First-principles data

ScSbSeTe2 (R3m) was studied in DFT (LDA), where its lowest ω_opt(Γ) (< 0 if imaginary) equals 46.80 1/cm. Within DFT (PBE), B20 RuGe is found to have a unit cell dimension a of 4.893 Å, a theoretical density of 9.850 g/cm3 and a nearest-neighbor distance averaged over all atoms of 2.468 Å. Experiment gives RuGe (P213) a = 4.846 Å (FeSi type, x-ray diffraction). Within DFT (PBE), Lu3Co3Bi4 (I-43d) is found to have a calculated Eg sampled on the k-grid (possibly larger than the full-zone gap, set to 0 when less than 0.1 eV) of 0.00 eV. Within DFT (PBE), NbVW2Ge4Si4 (Pmmm) is found to have a first-shell W bond distance (max.) of 2.783 Å. Within DFT (PBE), FeCoPd2 (Fm-3m) is found to have a net magnetic moment μ of 1.4 μ_B/atom. Pt2NiCd (C2/m) was studied in DFT (PBE), where its calculated Eg equals 0.0 eV. Within r²SCAN+rVV10, Sn4C3Ge (P3m1) is found to have a DOS near EF (about ±0.2 eV) of 0.222 states/eV per atom. Within DFT (LDA), BaPbHf2O6 (P4/mmm) is found to have a formation energy per atom of -3.3 eV atom⁻¹.